crystal & case & method & remark & result \\
\hline
a-In–Ga–Zn–O with cation ratio In:Ga:Zn = 10:1:1 & In atom (neighbours O at 2.10, 2.11, 2.11 and 2.22 Å; H at 1.97 Å; nearest metal In at 3.24 Å; 1.97 Å from the defect) at an O vacancy holding one H (charge -1; as H on metal; the missing O was bonded to 3 In; nearest metals In at 2.1 Å, In at 2.2 Å, In at 2.4 Å, Ga at 2.9 Å and In at 3.5 Å) & LAK on r2SCAN geometries & such values missed their lab check, which had only other elements; a learned potential made the glass; it may ionize in a larger cell; metals trap two of the electrons, and in HSE06 such forms are almost never as stable as charge +1; includes a lasting rearrangement of the glass; the sign means little, as η is near 1 & ¹¹⁵In C_Q 251 MHz; electric-field-gradient (EFG) asymmetry η 0.92 \\
low-density amorphous InGaZnO4 (5.24 g/cm³) & In atom (bonded to 5 O; 3.77 Å from the defect) at interstitial H (charge -1; as H on metal; nearest metals In at 1.8 Å, In at 1.9 Å, Zn at 2.8 Å, Zn at 3.0 Å and Zn at 3.3 Å) & HSE06 on r2SCAN geometries & such values missed their lab check, which had only other elements; a learned potential made the glass; usually not the lowest form at this charge; includes a lasting rearrangement of the glass & ¹¹⁵In C_Q 277 MHz \\